Simulation summary

PdGe (P2_13) was studied in DFT (r2SCAN), where its volumetric mass density equals 9.461 g/cc, its average distance from each atom to its closest neighbor equals 2.642 Å, its lattice constant a equals 5.009 Å and its ⟨d⟩ from the Pd site to its 13 NNs equals 2.874 Å.
Within HLE16, K3Ag3Sb2 (R-3m) is found to have an orientationally averaged effective hole mass (harmonic average) of 0.925 m_e.
Within DFT (PBEsol), HfNi4 (I4/m) is found to have a frequency of the lowest Γ-point optical mode (negative values denote imaginary frequencies) of 150.4 1/cm.
Within hybrid DFT (HSE06), PtPdPb (C2/m) is found to have an E_f of -0.31 eV/atom.
Zr2Ru3PtSi3 (Amm2) was studied in DFT (PBEsol), where its bulk modulus equals 222 GPa.
Within TM, Pt2CuAl3 (P-3m1) is found to have an E_f of -0.72 eV/atom.
defect chalcopyrite CdGa2S4 was studied in DFT (r2SCAN) (remark: doubtful: two programs disagree under PBEsol), where its c-axis lattice parameter equals 10.20 Å. Measurements on CdGa2S4 (I-4) find a = 5.577, c = 10.08 Å (defect chalcopyrite, 298 K).
Sr2Au (Pnnm) was studied in hybrid DFT (HSE06), where its frequency of the lowest Γ-point optical mode (negative values denote imaginary frequencies) equals 34.19 1/cm.
Na3Li3TePo2 (Imm2) (+1.5% uniaxial strain along [001]) was studied in DFT (r2SCAN), where its atomic volume equals 29.7 Å³ per atom.
IrRhZnAl (F-43m) (-2.4% biaxial strain in the (110) plane) was studied in DFT (r2SCAN), where its frequency of the lowest Γ-point optical mode (negative values denote imaginary frequencies) equals 179.6 1/cm.
InGaSe3 (Cmc2_1) was studied in r2SCAN+D3(BJ), where its effective mass of electrons equals 0.15 m_e.
AgGa2BiSe2 (I-4m2) was studied in PET-MAD-S 1.6 (machine-learned potential), where its Voigt–Reuss–Hill shear modulus equals 18.22 GPa, its polycrystalline Young's modulus (Hill) equals 48.53 GPa, its C11 equals 76.34 GPa, its C12 equals 28.22 GPa, its C13 equals 39.99 GPa and its C33 equals 64.08 GPa.
Within PET-MAD-S 1.6 (machine-learned potential), Mo6SiAs (Pm-3) is found to have a polycrystalline longitudinal elastic wave velocity vl of 6.384 km/s, a transverse wave speed cT in a polycrystalline solid of 3.657 km/s and a θD from the mean sound velocity of 492.3 K.
PbSnSTe (C2/m) was studied in hybrid DFT (HSE06), where its atomic volume equals 29.2 Å³ per atom.
BaSrLa4Mg2O10 (I422) was studied in HISS, where its calculated direct band gap equals 5.796 eV.
Within DFT-LDA, LaY3O6 (R3) (remark: doubtful: it includes the strain energy of another functional's geometry) is found to have an E_f of -3.84 eV/atom.
Within DFT (PBEsol), Mg2PbSiAs4 (I-4) is found to have a bulk modulus of 53 GPa.
YAgTe2 (C2/m) was studied in r2SCANh, where its calculated band gap equals 1.37 eV.
HfZr2Rh (P4/mmm) was studied in HISS, where its density of electronic states g(E) within roughly 0.2 eV on either side of the Fermi level equals 0.789 states/eV per atom and its average vF equals 3.647 10⁵ m/s.
Within DFT (PBEsol), Sc3AgAl3Ge2 (P-62m) is found to have a C33 of 169.8 GPa, a C44 of 73.18 GPa, a VRH Poisson's ratio of 0.263, a polycrystalline longitudinal elastic wave velocity vl of 5.900 km/s, a transverse wave speed cT in a polycrystalline solid of 3.344 km/s and a θD from the mean sound velocity of 425.4 K.
Within AM05+U, CsRbLi2Zn2O4 (C222) (remark: doubtful: it includes the strain energy of another functional's geometry) is found to have an energy of mixing ΔE_mix (reference states: RbLiZnO2 and CsLiZnO2, both in space group I-4m2) of 1.178 meV per atom.
NbNi3 (Fmmm) was studied in DFT (PBEsol), where its density of electronic states g(E) within roughly 0.4 eV on either side of the Fermi level equals 0.514 states/eV per atom, its Voigt–Reuss–Hill shear modulus equals 99.23 GPa, its polycrystalline Young's modulus (Hill) equals 260.8 GPa, its highest Γ-point phonon frequency of the simulation cell equals 266.9 1/cm, its VRH Poisson's ratio equals 0.314 and its polycrystalline longitudinal elastic wave velocity vl equals 6.245 km/s.
Rb3WO3F3 (R3) was studied in MGGAC, where its effective mass of electrons equals 3.15 m_e.
Within hybrid DFT (HSE06), ordered PbSe0.5Te0.5 (R-3m) (+1.5% biaxial strain in the (0001) plane) is found to have an atomic volume of 32.3 Å³ per atom.
Within DFT (r2SCAN), LaZrSi3 (P6_3/mmc) is found to have a volumetric mass density of 4.921 g/cc, an average distance from each atom to its closest neighbor of 2.621 Å, a lattice constant a of 6.314 Å, a c-axis lattice parameter of 6.145 Å and a ⟨d⟩ from the Zr site to its 8 NNs of 2.820 Å.
ZnCd4S2Te3 (R3m) was studied in DFT (PBEsol), where its C44 equals 13.43 GPa, its VRH Poisson's ratio equals 0.350, its polycrystalline longitudinal elastic wave velocity vl equals 3.570 km/s, its transverse wave speed cT in a polycrystalline solid equals 1.715 km/s and its θD from the mean sound velocity equals 187.1 K.
ZrNiCuSi2 (I-4m2) (+1.2% uniaxial strain along [100]) was studied in DFT (PBEsol), where its frequency of the lowest Γ-point optical mode (negative values denote imaginary frequencies) equals 160.1 1/cm.
Within DFT (PBEsol), Cd2Zn3S2Se3 (Imm2) (-2.25% uniaxial strain along [010], other dimensions held) is found to have a strain energy of 3.832 meV per atom and a uniaxial stress (tension positive) of -2.388 GPa.
Within SCAN+rVV10, NiCu3In2 (P-3m1) is found to have an E_f of 0.00 eV/atom.
Mg3HgZn2S2Se4 (P1) was studied in hybrid DFT (HSE06), where its effective mass of electrons equals 0.18 m_e.
Ba2Mg2Bi2O (P6_3/mmc) was studied in DFT (r2SCAN), where its E_f equals -1.50 eV/atom.
MoPdGeSi (Pmn21) was studied in PET-OMat-S (machine-learned potential) (remark: doubtful: it relaxed to a cell whose proportions differ from the given one's by over 8%), where its frequency of the lowest Γ-point optical mode (negative values denote imaginary frequencies) equals 81.30 1/cm.